DFT results

Q: What does WC give for Bi substituting for Si in Cd2GeSiO6 (space group R3) (1 in 4) (remark: doubtful: it includes the strain energy of another functional's geometry)?
A: The substitution energy is 6.5 eV.